Calculated properties

r²SCAN on HSE06 geometries predicts that Ta on Hf's site in HfO2 (Pca21) (charge -2, spin 1/2, about C1 symmetry, nucleus: Hf with 7 O at 2.05 to 2.44 Å, 3.09 Å from the atom with the most spin) (remark: hardly checked against measurements for such a metal; this charge is never the stable one; the electron may be partly the host's own; the isotropic part lacks core polarization) has a ¹⁷⁷Hf isotropic hyperfine parameter a<sub>iso</sub> of 19.7 MHz and a ¹⁷⁷Hf dipolar HFC A<sub>dip</sub> (A∥ = A<sub>iso</sub> + 2A_dip) of 3.82 MHz.